According to r2SCAN+rVV10, initially bare InP(110), after adsorbing 6.1 HCl per nm² (1.47 nm² cell) (remark: a rebuilt layer, which a real surface needn't reach; from a provisional projection) has a mean Cl-In ICOHP for added chlorine bonded to 1 In of -5.26 eV and an average covalent bond order ICOBI between Cl and In for newly added Cl bonded to 1 In of 0.78.